DFT results

Within LAK on r²SCAN geometries, an O atom (bonded to 1 Ga and 2 Zn at 1.80 to 1.96 Å) in amorphous mixed oxide of indium, gallium and zinc in the atomic proportions 1:1:4 (pristine structure from quench run 3) (remark: such values missed their lab check; a learned potential made the glass) is found to have a ¹⁷O QCC (C_Q) of 4.82 MHz.
An O atom (in C2H5O; bonded to C, and to 3 Ru of the surface) of reacted MeCHO (turned into C2H5O (with H from the slab, on Ru)) on ruthenium (0001) bearing a complete H adlayer in the fcc positions (surface coverage 0.99 nm⁻²) was studied in r²SCAN ΔSCF on r²SCAN+rVV10 geometries (remark: not checked against measurements; other products may be lower), where its core-level O 1s binding-energy shift (relative to O bonded to C in gaseous MeCHO, after adding the adsorbate-free surface's work function) equals -2.17 eV, its initial-state part of the O 1s shift (relative to O bonded to C in gaseous MeCHO, after adding the adsorbate-free surface's work function) equals 2.10 eV and its final-state (screening) part of the O 1s shift (relative to O bonded to C in gaseous MeCHO, after adding the adsorbate-free surface's work function) equals -4.27 eV.
the dissociative attachment of a free electron to WO₂Br₂ (gas phase, products WO₂Br⁻ and Br) was studied in B2GP-PLYP-D3(BJ)//ωB97X-D3(BJ) (remark: not checked against measurements), where its 0 K thermochemical threshold energy equals 1.65 eV.
The mean line of the regular In atoms inside the amorphous InGaZn4O7 in a stack of a-HfO₂-coated a-InGaZn₄O₇ was studied in PBEsol on HSE06 geometries (remark: one small model of the interface), where its std. dev. over atoms of the initial-state In 3d BE shift equals 0.20 eV.
Within r²SCAN, an O atom (bonded to 2 In and 2 Zn; 2.44 Å from the defect) at interstitial H (charge -1; as H on metal; nearest metals Zn at 1.5 Å, In at 2.2 Å, Zn at 2.5 Å, In at 2.6 Å and Zn at 2.8 Å) in indium zinc oxide (amorphous, 1 In per 2 Zn) (remark: such values missed their lab check; a learned potential made the glass; usually not the lowest form at this charge; includes a lasting rearrangement of the glass) is found to have a ¹⁷O QCC (C_Q) of -2.56 MHz and a η (EFG) of 0.88.
The reaction Si-H* + SiHCl3 → Si-SiHCl2* + HCl (ligand exchange on a hydrogen-ended surface) on Si(100)-2×1 with both atoms of every dimer capped by a single H (surface supercell of 1.18 nm²) was studied in ωB97M-V//r²SCAN+rVV10 (remark: not checked against measurements), where its Ea (relative to the adsorbed state) equals 2.10 eV, its transition-state energy relative to the separated reactants equals 1.74 eV, its energy barrier of the reverse surface reaction, from adsorbed products equals 1.38 eV and its maximum uphill energy along the full pathway through desorption, from any state to any later one equals 2.10 eV.
Within rev-vdW-DF2, a 3-layer stack of InSe in AbbA CaaC AbbA stacking (stacking order: bottom → top, anions: uppercase) (remark: not checked against measurements) is found to have an E_VBM − E_vac (top side) of -5.702 eV and a CB edge position vs. top vacuum level of -4.979 eV.
Within TASK on r²SCAN geometries, the extrinsic SF on (0001) in BN (boron nitride) [#186] (image separation of 53 Å) (remark: not checked against measurements) is found to have a calculated bandgap narrowing of 0.340 eV, a valence-band offset relative to the perfect crystal (positive when the edge is higher) of 0.012 eV and a conduction-band-edge shift with respect to the defect-free crystal, ΔE_CBM of -0.328 eV.